## MgV2O4 in Cmcm
HSE06 results
remark: not the ground state; doubtful
calculated bandgap: 1.96 eV

## K2LiMoO3F3 in R3
HSE12 results
calculated direct gap E_g,dir: 6.149 eV

## Ge2SSe in R3m
LDA results
remark: without LO-TO splitting
maximum zone-center phonon frequency (no LO-TO splitting): 272 cm⁻¹

## MgZn2Te3 in Imm2
PBEsol+D3 results
calculated direct gap E_g,dir: 1.502 eV